| formula | system | method | remark | net Ru growth per cycle (100 °C) [atoms/nm²] |
|---|---|---|---|---|
| plasma-free ALD of Ru metal on Ru(0001) by successive pulses of RuH2(PF3)4, O3 and H2 | doses: 10 Pa for 2 s then 100 Pa for 10 s then 100 Pa for 10 s, with 5 s purges | a mean-field microkinetic model on optB88-vdW//rev-vdW-DF2 (worse than guessing on published processes) | this model missed its lab check; unlimited, CVD-like growth from an endless supply of gas, with solid RuO2 favoured; not yet steady | 0.20 |